DFT results

MgZnGeO4 [Cmc21] by DFT-LDA (remark: doubtful: it includes the strain energy of another functional's geometry) => mixing energy relative to Mg$_{2}$GeO$_{4}$ and Zn$_{2}$GeO$_{4}$ in the Cmc21 structure 3.100 meV per atom